Calculated properties

Within finite-field PBEsol, those unreacted Si-H bonds that were held in place (2 per cell) around the step O-H* + O-MoO2Cl* → (O)2MoO2* + HCl (earlier: MoO2Cl2 binds at O-H and loses Cl as HCl) on dimerized Si(100)-(2×1) slab with one Si–OH and one Si–H bond per dimer (all Si–OH on the same side of the row) (cell covering 1.2 square nanometres) (remark: not checked against measurements; another conformer than in r2SCAN+rVV10; each bond is taken as a local mode) is found to have a total infrared stretching intensity before the reaction step, polarised perpendicular to the surface of 15 km/mol. Within finite-field PBEsol, those unreacted O-H bonds that were held in place (5 per cell) around the step O-H* + GaMe3 → O-GaMe2* + CH4 on α-cristobalite SiO2(101) with 4.9 single silanols per nm² (1.6 nm² cell) (remark: not checked against measurements; each bond is taken as a local mode) is found to have a total infrared stretching intensity before the reaction step, polarised perpendicular to the surface of 35 km/mol.